1. AlLuGa2O6 in R3, No. 146: PBE (remark: doubtful: it includes the strain energy of another functional's geometry) energy of mixing from GaAlO3 and GaLuO3 in the R3c structure 29.38 meV/atom